When InAl$_3$BP$_5$ (space group Cm, #8) is calculated with GW (G₀W₀@HSE06), the calculated E$_g$ (direct) is 2.127 eV.

We ran rev-vdW-DF2 on orthorhombic GeS (space group Pnma) (+5.4% shear strain between [010] and [001]) (remark: doubtful) and found that its CBM effective mass is 0.26 m_0.

When Ta5Nb3 (space group P4/mmm) is calculated with r2SCAN, the average DOS within approximately ±0.2 eV of the Fermi level is 1.391 states/eV per atom.

We ran PBEsol on ZrIrGa$_5$ (space group P4/mmm, #123) (-1% biaxial strain in the (001) plane) and found that its volume per atom is 16.6 Å3/atom.

We ran r2SCAN on Rb$_2$CdSiTe$_4$ (space group I$\bar{4}$2m, #121) and found that its enthalpy of formation is -0.76 eV/atom.

We ran OFR2 on cobalt arsenic sulfide (space group Pmn2$_1$, #31) and found that its average DOS within approximately ±0.2 eV of the Fermi level is 0.056 states/eV per atom.

We ran r2SCAN on Mn$_3$P$_4$ (space group Immm, #71) and found that its magnetic moment is 1.25 μB/atom.

We ran r2SCAN on La$_2$Ru$_3$CoAl$_4$ (space group P$\bar{4}$m2, #115) (on the lattice of La2Ru3CoGa4) and found that its c$_{33}$ is 153.7 GPa, its c$_{44}$ is 13.86 GPa, its Poisson's ratio ν$_H$ in the Hill approximation is 0.378, its polycrystalline longitudinal sound velocity is 4.738 km s⁻¹, its transverse wave speed c$_T$ in a polycrystalline solid is 2.097 km s⁻¹ and its Debye temperature Θ$_D$ from the average sound velocity is 266.8 K.

When C7H9N (space group Fdd2) (at 0.5 GPa) is calculated with LDA, the calculated bandgap is 3.62 eV.

When Zr$_4$Ta$_4$SiGe$_3$ (space group Pm, #6) is calculated with PBEsol, the compression modulus is 168 GPa.

When InGaSe$_2$ (space group P3m1, #156) is calculated with LDA (remark: doubtful: the gap is so narrow that the bands may be inverted), the directional harmonic mean hole mass ⟨1/m$_h$*⟩⁻¹ is 0.076 m_0.

We ran r2SCAN on SrIr$_2$Si$_2$ (space group I4/mmm, #139) (+1.5% uniaxial strain along [100]) and found that its volume per atom is 18.0 Å3/atom.

When CuInSn$_2$O$_6$ (space group R3, #146) (-2% uniaxial strain along [11-20]) is calculated with MACE-MPA-0 (machine-learned potential), the volume per atom is 12.7 Å3/atom.

We ran HISS on W$_3$Co$_2$Al$_3$ (space group P$\bar{6}$2m, #189) (+1.2% biaxial strain in the (11-20) plane) and found that its calculated bandgap is 0.00 eV.

We ran PBEsol on Zr$_4$PdNi (space group I422, #97) and found that its average DOS within approximately ±0.2 eV of the Fermi level is 1.111 states/eV per atom, its G$_{VRH}$ is 22.02 GPa, its VRH Young's modulus is 62.60 GPa, its c$_{11}$ is 178.8 GPa, its c$_{12}$ is 134.0 GPa and its c$_{13}$ is 96.15 GPa.

We ran PET-OMAD-S+D3(BJ) (machine-learned potential) on CsYHgSe$_3$ (space group Cmcm, #63) (+0.75% uniaxial strain along [010]) and found that its elastic strain energy is 0.147 meV/atom and its σ$_{uniaxial}$ (tensile > 0) is 0.224 GPa.

We ran r2SCAN on AlGaSb$_2$O$_8$ (space group Cm, #8) and found that its average distance from the Sb site to the atoms in its nearest-neighbour shell is 1.967 angstrom.

We ran MACE-MPA-0 (machine-learned potential) on CaLaSn$_4$ (space group F$\bar{4}$3m, #216) and found that its enthalpy of formation is -0.43 eV/atom.

When VFeCoAg (space group Pmmm, #47) is calculated with SevenNet-l3i5 (machine-learned potential), the volume per atom is 13.3 Å3/atom.

When Mg$_2$AlBiO$_6$ (space group R3, #146) (-0.8% biaxial strain in the (0001) plane) is calculated with HSE06, the cell parameter a is 5.105 angstrom, the c is 13.82 angstrom, the calculated density is 6.076 g cm⁻³, the average nearest-neighbor distance ⟨d$_{NN}$⟩ is 1.959 angstrom, the minimum distance from Mg to its nearest neighbors is 2.006 angstrom and the d$_{max}$ from Mg to its first coordination shell is 2.155 angstrom.

When AgZrP2 (space group P4/nmm) is calculated with MACE-MPA-0 (machine-learned potential), the volume per atom is 16.7 Å3/atom.

We ran OFR2 on L12 AgCu3 (space group Pm-3m) and found that its calculated bandgap is 0.00 eV.

When Ba$_2$ZnO$_3$ (space group P$\bar{3}$m1, #164) is calculated with SevenNet-l3i5 (machine-learned potential) (remark: doubtful: the cell is unstable against strain in DFT), the c$_{11}$ is 1.93 GPa, the c$_{12}$ is 164.6 GPa, the c$_{13}$ is 52.77 GPa, the c$_{33}$ is 133.3 GPa and the c$_{44}$ is 18.78 GPa.

When YNiSi (space group I41md) is calculated with HISS, the average DOS within approximately ±0.2 eV of the Fermi level is 0.455 states/eV per atom.